First-principles data

## PbWS3Se (space group #156), under 3 GPa pressure
rev-vdW-DF2 results
density of states N(E) averaged over approximately EF ± 0.2 eV: 0.615 states/eV per atom

## MoSi4C5 (space group #156), ε_[11-20] = +0.8%, uniaxial
GFN1-xTB (tight binding) results
density of states N(E) averaged over approximately EF ± 0.2 eV: 0.304 states/eV per atom
E_strained − E_unstrained: 0.557 meV per atom
longitudinal stress in uniaxial tension (+) or compression (−): 2.117 GPa